Calculated properties

compound  symmetry  method  total (electronic + ionic) dielectric constant
Ba4 Ge1 S8 Si1  Pmc21, #26  r²SCAN and r²SCAN+rVV10  14.9
Mg1 N2 Zr1  Pnma, #62  r²SCAN  21.8